DFT results

ZnGeN2 (space group P3m1, #156) by PET-OMat-S (machine-learned potential) => lowest optical phonon at the zone centre (negative if imaginary) 121.7 cm⁻¹
Li3SbO4 (space group Pmn2_1, #31) by MACE-MPA-0 (machine-learned potential) => lowest optical phonon at the zone centre (negative if imaginary) 96.13 cm⁻¹
Ga2AlPAs2 (space group I-4m2, #119) by GFN1-xTB (tight binding) => lowest optical phonon at the zone centre (negative if imaginary) 60.21 cm⁻¹
ordered CdS0.5Se0.5 (space group P-4m2, #115), +4.5% (001) biaxial strain by Stillinger-Weber (force field) => lowest optical phonon at the zone centre (negative if imaginary) 114.2 cm⁻¹
HfSTe, free-standing 2D crystal, +0.5% in-plane biaxial strain by PBEsol => lowest optical phonon at the zone centre (negative if imaginary) 90.12 cm⁻¹
PtS (space group P42/mmc), -3% biaxial strain in the (100) plane by rev-vdW-DF2 => lowest optical phonon at the zone centre (negative if imaginary) 105.9 cm⁻¹
CaF2-type CoSi2 by PW91 => lowest optical phonon at the zone centre (negative if imaginary) 326.3 cm⁻¹
InAlO3 (space group P6_3/mmc, #194), -0.5% uniaxial strain parallel to [0001] by PET-OMat-S (machine-learned potential) => lowest optical phonon at the zone centre (negative if imaginary) 91.99 cm⁻¹